Q: What does r2SCAN+rVV10//rev-vdW-DF2 give for the reaction dmbd* → CH3C(CH)C(CH2)CH3* + H* on Al/Ru-terminated RuAl(110) (dmbd: 2,3-dimethylbutadiene) (remark: not checked against measurements; the slab's lower magnetic state isn't used)?
A: The reaction energy at infinite separation of the adsorbed species is -0.32 eV.

Task: estimate the rev-vdW-DF2 result for the formation of adsorbed 1,3-cyclohexadiene and H* from cyclo[CH<sub>2</sub>CH<sub>2</sub>CH<sub>2</sub>CHCHCH]* on Pt(111) (chd: 1,3-cyclohexadiene) (remark: not checked against measurements).
Answer: reaction energy at infinite separation of the adsorbed species -0.15 eV

Q: What does optB88-vdW//rev-vdW-DF2 give for the conversion of adsorbed AlH<sub>3</sub> and adsorbed NiCl<sub>2</sub> into adsorbed AlH<sub>3</sub>Cl and adsorbed NiCl on Al-terminated NiAl(100) (remark: this method puts whole depositions too far uphill)?
A: The reaction energy at infinite separation of the adsorbed species is -0.03 eV.

Task: estimate the rev-vdW-DF2 result for the HfSi(210) surface reaction SiBrCH₃* → SiCH₃* + Br* (Si-terminated slab, cell edges b < c < a) (remark: not checked against measurements).
Answer: reaction energy at infinite separation of the adsorbed species 0.14 eV